Ru [No. 194], [$\bar{1}$2$\bar{1}$0]-oriented step edge, as found on vicinal surfaces inclined toward (0001), on the (10$\bar{1}$1) face, vicinal surface: (10$\bar{1}$2), unreconstructed, step height: one layer, terrace width: 6.0 Å, terrace termination: short d$_{12}$, edge termination: lowest PBEsol energy, min. CN: 7 (Ru)
functional: PBEsol
remark: such dipoles came out smaller than the few measured ones
step-induced dipole moment μ per edge repeat (μ > 0 lowers the work function): 0.163 D

Pt(111)/wz-Al$_{0.67}$Sc$_{0.33}$N(0001)/Pt(111) heterostructure under short-circuit conditions, 8 cation planes thick, ordered alloy with zigzag chains of the rarer cation, at -2% biaxial strain, fcc Pt strained to fit the film, abrupt single-domain model, planes counted from the interface that the polarization points away from
functional: r2SCAN+rVV10
remark: not checked against measurements
out-of-plane polar displacement of cations relative to anions in cation layer 1: 0.50 angstrom
out-of-plane polar displacement of cations relative to anions in cation layer 2: 0.58 angstrom
out-of-plane polar displacement of cations relative to anions in cation layer 3: 0.58 angstrom
out-of-plane polar displacement of cations relative to anions in cation layer 4: 0.58 angstrom
out-of-plane polar displacement of cations relative to anions in cation layer 5: 0.57 angstrom
out-of-plane polar displacement of cations relative to anions in cation layer 6: 0.57 angstrom

bulk InAs (F-43m) in which 1.56% of the arsenic sites are occupied by germanium (impurity density 2.8×10²⁰ cm⁻³), ordered doping with neutral centers, lattice parameters constrained to undoped r2SCAN+rVV10 values, excluding spin-orbit coupling
functional: LAK on r2SCAN geometries
remark: not checked against measurements
change in energy with doping of the lowest level arising from valence band edge splitting: -0.304 eV
spectral weight in the lowest-energy level arising from valence band edge splitting: 11 %
ΔE on doping of the 2nd-lowest split VBM level: 0.084 eV
spectral weight carried by the second-lowest component of the split valence band maximum: 88 %

gaseous AlMe2(NEt2), name: (diethylamido)dimethylaluminium
functional: ωB97X-D3(BJ)
charge on the Al atom from Hirshfeld population analysis (HPA): 0.56 e
Hirshfeld charge per methyl ligand: -0.19 e
Hirshfeld charge on the NEt2 ligand: -0.18 e

N$_2$/β-Ga$_2$O$_3$(010) (clean surface), molecularly adsorbed at 0.73 per nm²
functional: r2SCAN+rVV10
remark: the surface is metastable, as it has a lower form
adsorbate net charge from Bader analysis: 0.02 e
adsorption-induced vacuum level shift: -0.26 eV

additional F atom in a-Mo$_2$C, mean of the model structures
functional: r2SCAN
remark: not checked against measurements; an unconverged hop may be higher; a learned potential made the glass
zero-point correction to the activation energy of permeation (from F2 gas): 0.02 eV

wurtzite ZnO [P63mc], In on Zn's site, charge +1, no free-carrier scattering, 1e20 defects/cm³, averaged over directions
functional: r2SCAN + T-matrix and Boltzmann transport
remark: this method missed its lab check on dopants that give free carriers; the defect's scattering is probably a little low
lattice thermal conductivity (LTC) at T = 200 K: 55.6 W m⁻¹ K⁻¹
lattice thermal conductivity (LTC) at T = 400 K: 26.9 W m⁻¹ K⁻¹
lattice thermal conductivity (LTC) at T = 600 K: 17.2 W m⁻¹ K⁻¹

LaCl3(10-10), reaction La* + 3 Cl* → La vacancy + LaCl3(g) at a top La atom (originally bonded to 8 Cl), 1.96 nm² cell
functional: r2SCAN+rVV10
remark: not checked against measurements
etch product desorption energy: 4.93 eV

gas-phase conversion of Zn(C$_2$H$_5$)$_2$ to Zn(SiHCl$_2$)(C$_2$H$_5$) via silylation by SiH$_2$Cl$_2$ with release of C$_2$H$_6$
functional: ωB97M-V//ωB97X-D3(BJ)
remark: not checked against measurements
enthalpy barrier at 298 K with respect to the free reactants on the singlet potential energy surface: 152.6 kJ/mol

amorphous InGaZnO$_4$, 11 O atoms (those within 4 Å of the defect) at an O vacancy (charge +2; the missing O was bonded to 2 Ga and 1 Zn; nearest metals Zn at 1.9 Å, Ga at 2.1 Å, Ga at 2.7 Å, In at 3.6 Å and Ga at 3.8 Å)
functional: r2SCAN
remark: not checked against measurements; a learned potential made the glass; includes a lasting rearrangement of the glass; without the cell's charged background, about 0.2 eV higher per unit of positive charge
mean O 1s binding energy shift in the initial-state approximation, relative to the same atoms without the defect: -0.18 eV

interstitial H in amorphous In-Zn oxide (In:Zn = 1:1), 162-atom sample no. 1
functional: HSE06 (relaxed in HSE06)
remark: a learned potential made the glass; not checked against measurements; the RPA puts such levels lower in energy
energy below the CB edge at which the formation energies of the most stable +1 site and the most stable -1 site cross (hydride only for charge -1): -1.00 eV
trap depth below E$_C$ of the (+1/-1) level, with the energetically preferred site taken for each charge: -0.37 eV

the product complex of the gas-phase reaction Ru(C2H5)Cp(CO)2 + SiH(NH2)3 → RuH(C2H5)(CO)2 + Si(NH2)3(cyclo[CHCHCHCHCH]), singlet; second reactant: a molecular model of a hydride on nitride; surface modeled: silicon nitride
functional: ωB97M-V//ωB97X-D3(BJ)
remark: not checked against measurements
H$_{rel}$ (298 K, separated reactants as zero): 100.2 kJ/mol

O vacancy near the interface of amorphous Al$_2$O$_3$ on bixbyite In$_2$O$_3$(001), 5.2 Å into the amorphous Al2O3 from interface 1, total charge +2, reaction: H in the O vacancy + H on a nearby anion → the vacancy + H2
functional: HSE06
remark: one path at one site in one model; not checked against measurements
forward activation energy: 0.68 eV
barrier height for the reverse reaction: 0.31 eV
reaction energy ΔE$_r$ (E$_{FS}$ − E$_{IS}$): 0.37 eV

protonolysis reaction Al(CH$_3$)$_3$(g) + HI(g) → Al(CH$_3$)$_2$I(g) + CH$_4$(g)
functional: PW6B95-D3(BJ)//ωB97X-D3(BJ)
remark: the same calculation in ωB97M-V missed its lab check on activation energies
enthalpy barrier at 298 K with respect to the free reactants on the singlet potential energy surface: -3.6 kJ/mol

ordered Hf$_{0.5}$Zr$_{0.5}$O$_2$ [No. 7], H$_{i}$, polar orthorhombic phase, Hf and Zr in alternate (001) planes, charge 0, spin 1/2, about C1 symmetry, nucleus: Zr with 7 O at 2.03 to 2.29 Å, 3.55 Å from the atom with the most spin
functional: HSE06
remark: not checked against measurements; this charge is never the stable one
⁹¹Zr nuclear quadrupole coupling constant (NQCC): 21.1 MHz
quadrupole asymmetry parameter: 0.75

Si(001)-(2×1) surface terminated with hydrogen except at the reaction site, band of the Ge-Si stretch of SiH3 bonded to Ge (2 modes per cell) at the reacting site after the step Si2H6(g) → SiH3* + SiH3* (at the two atoms of one dimer (bare Ge and bare Ge)), computational cell 2.4 nm² in area
functional: r2SCAN+rVV10
remark: not checked against measurements; this method's intensities are noisy on Si and Ge, and weak ones by twofold or more; the product may have lower forms
surface-normal component of the infrared intensity per cell: 0.0 km/mol

amorphous WO$_3$ with an OH density of 4.1 nm⁻², as a model of native W oxide, reaction O-H* + Ru(EtCp)2 → O-Ru(EtCp)* + EtCpH (Ru(EtCp)2 = bis(ethylcyclopentadienyl)ruthenium) at a full inhibitor layer of trimethoxy(propyl)silane (bound by Si(nPr)(OMe)3 + H* → SiC5H13O2* + CH4O; 2.0 per nm²), A = 1.46 nm², P = 10 Pa
functional: transition-state theory on optB88-vdW//r2SCAN+rVV10
remark: not checked against measurements; a surface atom is drawn up, over an unknown barrier; no saddle was found; one patch of a glass that a learned potential made; the products lie above the transition state; with estimated vibrations
decadic logarithm of the reaction probability per incident molecule at 250 °C: -25.1

clean Ge(001)-2×1, reaction GeH4(g) → GeH3* + H* (dissociative adsorption) at neighbouring atoms of two dimers in one row (bare Ge and bare Ge), 2.56 nm² cell
functional: rev-vdW-DF2//r2SCAN+rVV10
remark: r2SCAN+rVV10 missed its lab check on barriers
ΔE‡ (from the adsorbed state): 0.60 eV
apparent activation energy (TS relative to the separated reactants): 0.29 eV
activation energy for the back reaction: 1.41 eV
effective energy barrier (largest climb from any state to any later state on the path): 0.60 eV

OC(O)CFO* → OC(O)CO* + F* on Cu(111)
functional: harmonic transition-state theory on r2SCAN+rVV10//rev-vdW-DF2
remark: the same calculation in rev-vdW-DF2 missed its lab check on barriers
log10 k$_f$(200 °C) in s⁻¹: 3.5
log10 k$_f$(300 °C) in s⁻¹: 5.1
log10 k$_f$(400 °C) in s⁻¹: 6.3
log10 of the reverse rate coefficient in s⁻¹ per surface site at 300 °C, for unit coverages of the reacting species: 6.4

Σ3 asymmetric tilt grain boundary in face-centred cubic iridium that joins an (7 7 $\bar{1}$1) plane to an ($\bar{5}$ $\bar{5}$ 13) plane about the [1$\bar{1}$0] tilt axis
functional: PBEsol + Landauer transport
remark: the same calculation in r2SCAN missed its lab check
specific resistance: 0.628 fΩ m²
mean electron reflectance with the (7 7 $\bar{1}$1) grain as the incident side: 54.8 %
mean electron reflectance with the ($\bar{5}$ $\bar{5}$ 13) grain as the incident side: 56.5 %
area-normalised Landauer conductance, G/A: 0.8870 ×10¹⁵ S/m²

HfF$_4$ surface with (100) orientation, ligand transfer F* + Si(CH3)4 → CH3* + SiF(CH3)3, which hands CH3 to a top Hf atom (originally bonded to 6 F), periodic surface cell, 1.52 nm² in area
functional: ωB97M-V//r2SCAN+rVV10
remark: not checked against measurements
pre-reaction adsorption energy, negative for a bound state: -0.58 eV
reaction energy from the separated reactants to the separated products: 0.61 eV
energy of reaction from the isolated reactants to the adsorbed products, without desorption: -0.42 eV
ΔE$_{des}$ of the gaseous product: 1.04 eV

the Σ9 (110)/(-7-78)[1-10] asymmetric tilt grain boundary in bcc W
functional: r2SCAN
remark: not checked against measurements
work of separation W$_{sep}$ to relaxed, clean crystal surfaces: 4.44 J/m²
W$_{sep}$ (perfect crystal, cleaved on the boundary planes): 7.40 J/m²

carbon-doped oxide (SiCOH) with two CH3 for every three Si (amorphous Si$_{27}$C$_{18}$O$_{45}$H$_{54}$ model), reaction Si-O + CH3OH → Si-OCH3 + H-O of one molecule with one Si-O bond, in the product state after cleavage of one typical Si–O bond (length 1.62 Å, Si–O–Si angle 145°, Si center bound to 4 O, departing O to 2 Si)
functional: r2SCAN+rVV10
remark: the glass is a bond-switching model
r(Si_attacked–O_leaving): 3.76 angstrom
r(Si_attacked–O_molecule): 1.63 angstrom
distance d(O–H) between the molecule's O and the H being transferred: 1.60 angstrom
leaving O–transferred H separation: 0.99 angstrom

amorphous mixed oxide of indium, gallium and zinc in the atomic proportions 1:1:4, H atom (neighbours Zn at 1.73 Å (which has 4 O), Zn at 2.02 Å (5 O); nearest O at 2.45 and 2.50 Å) with the most spin in its sphere at interstitial H (charge 0; as H on metal; nearest metals Zn at 1.7 Å, Zn at 2.0 Å, Zn at 3.0 Å, Zn at 3.2 Å and In at 3.3 Å)
functional: r2SCAN
remark: a learned potential made the glass; the structure isn't a minimum in HSE06; this form is never the stable one in HSE06
s contribution to the local spin moment in the PAW sphere: 0.218 electrons